Simulation summary

crystal	space group	functional	density of states at the Fermi level [per eV per atom]
orthorhombic LiCrN2	Pna21	DFT (r2SCAN)	0.28
hexagonal GdPdHg	P-62m	DFT (r2SCAN)	0.63